Computed values

DFT-r2SCAN run on MoAlO₄ in C2/m, #12 finished: r2SCAN full-QHA average linear CTE at 300 K = 4.5 ppm/°C, fraction of the positive contribution to thermal expansion canceled by modes with negative Grüneisen parameters at 300 K (r2SCAN) = 4 %, phonon thermal conductivity divided by linear expansion coefficient at 300 K from r2SCAN = 6.05 MW/m
DFT-r2SCAN run on Zn₄Cu₂Li₃ in P-3m1, #164 finished: r2SCAN full-QHA average linear CTE at 300 K = 27.3 ppm/°C, fraction of the positive contribution to thermal expansion canceled by modes with negative Grüneisen parameters at 300 K (r2SCAN) = 0.00 %, E·⟨α_L⟩² (⟨α_L⟩ from r2SCAN at T = 300 K) = 53.2 J/(m³ K²)
DFT-r2SCAN run on Mg4CdS5 in R-3m finished: r2SCAN full-QHA average linear CTE at 300 K = 18.0 ppm/°C, fraction of the positive contribution to thermal expansion canceled by modes with negative Grüneisen parameters at 300 K (r2SCAN) = 0.00 %, absolute deviation of the average CLTE at 300 K from 17 × 10⁻⁶/K, calculated with r²SCAN = 0.5 ppm/°C
DFT-r2SCAN run on AlIr₄Ta₃ in P4/mmm, #123 finished: r2SCAN full-QHA average linear CTE at 300 K = 7.7 ppm/°C, fraction of the positive contribution to thermal expansion canceled by modes with negative Grüneisen parameters at 300 K (r2SCAN) = 0.00 %, thermal stress coefficient on Si (CTE from r2SCAN) = 2.29 MPa/K
DFT-r2SCAN run on 2H-AlCuO₂ finished: r2SCAN full-QHA average linear CTE at 300 K = 6.6 ppm/°C, fraction of the positive contribution to thermal expansion canceled by modes with negative Grüneisen parameters at 300 K (r2SCAN) = 0.00 %, phonon thermal conductivity divided by linear expansion coefficient at 300 K from r2SCAN = 9.93 MW/m [lab value: AlCuO2 (delafossite, R-3m): linear thermal expansion coefficient 11 10⁻⁶/K (along a)]
DFT-r2SCAN run on GaCu₃ in P6₃/mmc, #194 finished: r2SCAN full-QHA average linear CTE at 300 K = 18.9 ppm/°C, fraction of the positive contribution to thermal expansion canceled by modes with negative Grüneisen parameters at 300 K (r2SCAN) = 0.00 %
DFT-r2SCAN run on delafossite GaCuO₂ finished: r2SCAN full-QHA average linear CTE at 300 K = 7.0 ppm/°C, fraction of the positive contribution to thermal expansion canceled by modes with negative Grüneisen parameters at 300 K (r2SCAN) = 1 %, phonon thermal conductivity divided by linear expansion coefficient at 300 K from r2SCAN = 4.31 MW/m
r²SCAN+rVV10 run on Mn₅Cd₄SbTe₈ in I-4m2, #119 finished: r2SCAN full-QHA average linear CTE at 300 K = 3.7 ppm/°C, fraction of the positive contribution to thermal expansion canceled by modes with negative Grüneisen parameters at 300 K (dispersion-corrected r2SCAN) = 66 %
DFT-r2SCAN run on cubic BaF₂ in Fm-3m, #225 finished: r2SCAN full-QHA average linear CTE at 300 K = 19.9 ppm/°C, fraction of the positive contribution to thermal expansion canceled by modes with negative Grüneisen parameters at 300 K (r2SCAN) = 0.00 %, absolute deviation of the average CLTE at 300 K from 17 × 10⁻⁶/K, calculated with r²SCAN = 1.0 ppm/°C
DFT-r2SCAN run on CoZn3 in P63/mmc finished: r2SCAN full-QHA average linear CTE at 300 K = 19.8 ppm/°C, fraction of the positive contribution to thermal expansion canceled by modes with negative Grüneisen parameters at 300 K (r2SCAN) = 0.00 %, absolute deviation of the average CLTE at 300 K from 21 × 10⁻⁶/K, calculated with r²SCAN = 3.2 ppm/°C
DFT-r2SCAN run on TiNiTe₂ in P-3m1, #164 finished: r2SCAN full-QHA average linear CTE at 300 K = 19.8 ppm/°C, fraction of the positive contribution to thermal expansion canceled by modes with negative Grüneisen parameters at 300 K (r2SCAN) = 0.00 %, absolute deviation of the average CLTE at 300 K from 21 × 10⁻⁶/K, calculated with r²SCAN = 2.4 ppm/°C
DFT-r2SCAN run on MoBeO₄ in P3₁21, #152 finished: r2SCAN full-QHA average linear CTE at 300 K = 17.6 ppm/°C, fraction of the positive contribution to thermal expansion canceled by modes with negative Grüneisen parameters at 300 K (r2SCAN) = 4 %